Calculated properties

Within HSE06, S on O's site next to interstitial H in beta-Ga2O3 [C2/m] (on the O site with 3 Ga neighbours at a mean 1.91 Å, net spin 1 μB at charge +2 and 0 μB at charge +1) (remark: one charge is never the lowest (negative U); the pair isn't bound at some charges) is found to have a (+1/+2) double donor level above the valence band of 0.75 eV and a (+1/+2) double donor level below the conduction band of 3.46 eV.
Within rev-vdW-DF2, fluorine loss from adsorbed SiFN(CH₃)₂ (SiFN(CH₃)₂* → SiN(CH₃)₂* + F*) on the Ni/Si-terminated NiSi(010) slab with bulk axes b < a < c (remark: this method missed its lab check) is found to have a barrier height from the adsorbed reactant to the transition state of 0.97 eV.
a single Pt adatom at an A step (with a square microfacet) of Hf(0001) was studied in RPBE (remark: the same calculation in r2SCAN+rVV10 missed its lab check on barriers; the slab's magnetism may be an artefact), where its hopping activation energy on the upper side of the step, on the terrace equals 0.415 eV, its interlayer hopping barrier Ea, upper step edge → lower terrace equals 1.137 eV, its excess energy of the hop-down transition state over the terrace-hop transition state equals 0.827 eV, its step-descent barrier by exchange, from the upper step edge equals 1.010 eV and its Ehrlich–Schwoebel barrier for exchange (step-descent saddle energy minus terrace saddle energy) equals 0.700 eV.
An O atom (bonded to 2 In and 1 Ga at 1.85 to 2.09 Å) in amorphous indium gallium zinc oxide with an atomic ratio of In:Ga:Zn = 1:2:1 (defect-free, quenched sample 5) was studied in r²SCAN with semicore states (remark: such values missed their lab check; a learned potential made the glass), where its ¹⁷O quadrupolar coupling constant C_Q equals 4.27 MHz.
The recoil ejection of SiBr from the surface of β-Si3N4(0001) with 6.0 NH2 and 6.0 NH per nm², then modified (NH2 replaced by Br: 0.7 per nm²) (kick along the outward normal to the group SiBr as a whole, which has 3 Si-N bonds to the surface and whose Si lies 2.30 Å below the highest atom, 1.50 nm² cell at 0 K, one trajectory after a recoil of 64.16 eV) was studied in r²SCAN molecular dynamics, where its ΔPE at 5.05 fs equals 2.33 eV, its ΔPE at 10.12 fs equals 6.04 eV, its ΔPE at 15.23 fs equals 8.76 eV, its ΔPE at 20.34 fs equals 10.40 eV, its ΔPE at 25.47 fs equals 11.55 eV and its ΔPE at 30.62 fs equals 12.78 eV.
[Ce(H₂NSO₃)(H₂O)₈]²⁺ in aqueous solution (tricapped trigonal prismatic, doublet, ligand bound by 1 sulfuryl O; ligand, in any protonation state: sulfamate) was studied in B3LYP-D4/C-PCM with no outer waters, where its O–H bond length for the most positively charged H equals 0.970 Å, its zero-point energy equals 612.0 kJ/mol and its number of atoms directly bonded to the cerium atom equals 9.
Within HSE06, the boron–titanium complex (B_Mg–Ti_Mg) in rocksalt MgO (charge 0, spin 3/2, about C1 symmetry, nucleus: O with 1 B at 1.51 Å, 4 Mg at 2.03 to 2.43 Å and 1 Ti at 2.26 Å, 2.26 Å from the atom with the most spin) (remark: a state with opposed spins is lower; the ground state is unsure) is found to have a smallest-magnitude principal value of the ¹⁷O hyperfine tensor of -18.5 MHz, an intermediate-magnitude principal value of the ¹⁷O hyperfine tensor of -20.5 MHz, a principal component of A(¹⁷O) with the largest absolute value of -26.2 MHz and a core-polarisation term of the isotropic ¹⁷O HFCC of 1.45 MHz.
interstitial O atom in the vicinity of the a-HfO₂/a-Al₂O₃ interface (1.9 Å into the amorphous Al2O3 from interface 1, bonded to 1 Al + 2 Hf at charge +2, bonded to 2 Al + 1 Hf at charge -2) was studied in HSE06 (remark: one site in one model; the defect moves or rebonds away from this site; not converged with the cell's size; its depth differs with its charge; this method missed its lab check), where its E(0/-2) − EV, with EV of amorphous HfO₂ equals 2.51 eV, its (0/-2) charge transition level below the CBM of amorphous HfO₂ equals 3.04 eV, its E(0/-2) − EV, with EV of amorphous Al₂O₃ equals 2.60 eV and its (0/-2) charge transition level below the CBM of amorphous Al₂O₃ equals 2.84 eV.
The reaction Si-H + CH3OH → Si-OCH3 + H2 of one molecule with one Si-H bond in hydrogenated amorphous silicon (a-Si:H) containing 10% hydrogen (H₁₂Si₁₀₈ supercell) (at one 1.49 Å bond picked for a low product, with the attacked Si bonded to 1 H and 3 Si, and the leaving H to 1 Si, before the molecule comes) was studied in r²SCAN+rVV10 (remark: a learned potential made the glass), where its partial charge of the attacked silicon from Bader analysis equals 0.75 e and its Bader charge on the leaving H atom equals -0.62 e.
Adsorbed atomic Br on the (110) surface of Mo [No. 229] (unreconstructed, with the step along [1-11], on the vicinal (5 4 -1) surface with terraces 11.5 Å wide, one Br per 8.1 Å of step, with Br at the step, bonded to 2 Mo of the step's edge) was studied in PBEsol, where its z − z(unrelaxed step edge) equals 1.82 Å, its lateral offset from the unrelaxed step edge toward the lower terrace equals 0.89 Å and its shortest Br-Mo interatomic distance equals 2.56 Å.
an isolated slab of 8 cation layers cleaved from bulk α-Al₂O₃ (corundum, R3̄c) along the (011̄2) plane (indexed on a 4.8 × 4.8 × 13.0 Å cell, 2×2 cell, bare, doped with 2 Mg for Al and 1 O vacancy per 97 Å² cell, dopants in the outermost cation layer) was studied in r²SCAN+rVV10 (remark: not checked against measurements), where its mean Mg ECoN equals 3.75, its average Mg bond length equals 1.949 Å, its mean Mg Bader charge equals 1.67 e, its distance between the two closest Mg atoms equals 3.78 Å, its minimum distance between Mg and the oxygen vacancy equals 1.99 Å and its average change in bond vectors far from the dopants equals 0.00 Å.
Within harmonic transition-state theory on r²SCAN+rVV10//rev-vdW-DF2, the reaction Ir(hfac)(CO)2* → Ir(hfac)(CO)* + CO* on Ir(100) (hfac: hexafluoroacetylacetonate) (remark: the same calculation in rev-vdW-DF2 missed its lab check on barriers; a bond is so stretched that an adsorbate may be little more than its pieces; the barrier may be too low, as DFT didn't follow the whole path; it probably has a faster way to split) is found to have a common logarithm of the rate constant of the back reaction in s⁻¹ per site, at 300 °C and unit coverages of 2.7.
Within r2SCAN, a Si vacancy with added 4 H near the interface of pseudomorphic Si0.5Ge0.5 on Si(001) (3.4 Å into the Si from interface 1) (remark: one site in one model; not checked against measurements) is found to have a passivation energy referenced to molecular H₂ (negative = exothermic, EF at mid-gap of Si₀.₅Ge₀.₅) of -2.61 eV.
Within HISS, Zn on Si's site near the interface of amorphous SiO2 on amorphous InGaZnO4 (model 2) (1.6 Å into the amorphous SiO2 from interface 2, at a site bonded to 4 O) (remark: one site in one model; shallow levels aren't counted; includes a wider rearrangement of the stack) is found to have an equilibrium charge state for EF = E_VBM of a-InGaZnO₄ of 2 e and a stable charge state at the CBM of amorphous InGaZnO₄ of -2 e.
Within r²SCAN+rVV10, a shorted capacitor of tetragonal (P4mm) PbZr0.5Ti0.5O3 (001) between TiN(001) electrodes (16 cation planes thick, ending in (Zr,Ti)O2 below and PbO above, ordered alloy, rock-salt TiN strained to fit the film, abrupt single-domain model, polarized toward the top interface, at the interface that the polarization points toward) (remark: not checked against measurements; the electrode is strained by up to 5.5%) is found to have an interlayer spacing between the last cation layer of the film and the first electrode layer of 2.89 Å, a buckling of the first electrode layer of 0.18 Å, a Bader charge per unit area of the electrode half nearer the interface of 0.34 e/nm², a mean QTAIM charge of the outermost O atoms in the film of -1.23 e and a largest outward offset of the film's O from its terminal cation layer of -0.26 Å.
interstitial C near the interface of nitrided SiO2 on 4H-SiC(11-20) (0.9 Å into the 4H-SiC from interface 2, bonded to 1 O at charge +2, bonded to 1 N + 3 Si at charge -2) was studied in HSE06 (remark: one site in one model; not converged with the cell's size; its depth differs with its charge; this method missed its lab check), where its effective U for charge state +1 equals 0.60 eV.
Within transition-state theory with Eckart tunneling on PBE0-D3(BJ)//ωB97X-D3(BJ), gas-phase Al(CH₃CH(CH₃)O)(CH₃)₂ + HBr → Al(CH₃CH(CH₃)O)(CH₃)Br + CH₄ (remark: the same calculation in ωB97M-V missed its lab check on rates) is found to have a log10 of the high-pressure-limit rate constant (cm³ molecule⁻¹ s⁻¹) at 100 °C of -13.4, a log10 of the high-pressure-limit rate constant (cm³ molecule⁻¹ s⁻¹) at 200 °C of -13.4, a log10 of the high-pressure-limit rate constant (cm³ molecule⁻¹ s⁻¹) at 300 °C of -13.5 and a log10 of the high-pressure-limit rate constant (cm³ molecule⁻¹ s⁻¹) at 400 °C of -13.4.
Within HSE06 on r²SCAN geometries, ScN [No. 225] (in tension along [100], other stresses relaxed) (remark: the same calculation in r2SCAN missed its lab check; in r2SCAN an instability sets in before the peak) is found to have an ideal tensile strength (ITS) estimate at the critical strain from r2SCAN of 23.4 GPa.
Within r²SCAN on HSE06 geometries, Ca on Al's site next to Li on Al's site in wurtzite AlN [P63mc] (charge 0, spin 1/2, about C1 symmetry, nucleus: Al with 4 N at 1.84 to 1.96 Å, 2.79 Å from the atom with the most spin) is found to have an aluminum-27 nuclear quadrupole coupling eQV_zz/h of 11.0 MHz and a spin density integrated over the atom's Voronoi cell of 0.003 electrons.
Ti diffusion in bulk fcc Rh was studied in r2SCAN (remark: this method missed its lab check), where its relative energy of substitutional Ti, referenced to the most stable Ti state there equals 0.00 eV and its energy of substitutional Ti paired with an Rh-site vacancy, relative to the lowest-energy Ti state there equals 1.72 eV.
the first-formed intermediate in the aqueous reaction of HF₂⁻ with the SiCN model cluster SiF₃-NHSi(CH₃)₃ that breaks the silicon–nitrogen bond (3 further explicit waters, etchant at 1 mol/L, associative path; at this point: adduct) was studied in ωB97M-V/SMD//B3LYP-D4, where its Si–N(leaving group) Wiberg bond index equals 0.76, its central Si atomic charge (IAO) equals 1.99 e and its intrinsic atomic orbital (IAO) charge of the departing nitrogen equals -1.17 e.
Bi segregated to the coincidence interface between Cu(001) and TiN(001) (substituting for Cu 3.0 Å from the interface plane, one solute atom per 0.83 nm², matched at 13:9 surface cells, rotated by 33.7°, TiN strained by 1.5% and 1.5%) was studied in r2SCAN (remark: not checked against measurements; an idealized interface, with no sites tried inside the TiN), where its E_seg relative to a substitutional site in bulk Cu (negative if bound) equals -0.85 eV.
Fe on B's site at the As core of the 30° Shockley partial in BAs [F-43m] (Burgers vector 1/6⟨112⟩, line along ⟨110⟩, glide plane (111), core structure: glide set, with its core atoms paired along the line, one defect per 13.5 Å of line) was studied in r2SCAN (remark: this method missed its lab check in Si; the core shifts or is rebuilt, so it depends on the defects' spacing; the clean dislocation would itself be charged; includes the potential of a charged line, which depends on the cell), where its dislocation binding energy with the Fermi level at the middle of the band gap, positive if attractive, defect charge -1 in the bulk and -2 at the dislocation core equals 1.68 eV.
A Zn atom (bonded to 4 O; 2.60 Å from the defect) at interstitial H (charge -1; as a hydroxyl; nearest metals Zn at 2.4 Å, Zn at 2.6 Å, In at 2.7 Å, In at 2.8 Å and In at 2.8 Å) in amorphous ternary oxide containing indium and zinc in a mole ratio of 2 to 1 was studied in LAK on r²SCAN geometries (remark: such values missed their lab check; a learned potential made the glass; it may ionize in a larger cell; metals trap two of the electrons, and in HSE06 such forms are almost never as stable as charge +1), where its C_Q(⁶⁷Zn) equals -22.3 MHz.